First-principles data

r2SCAN+rVV10 predicts that PdICl [Pc, #7] has a volume of 26.9 Å³/atom.
r2SCAN+rVV10 predicts that InBeI4 [P222, #16] has a density of 4.32 g/cm³, an energy above competing phases of 50 meV/atom and a cohesive energy of 2.62 eV/atom.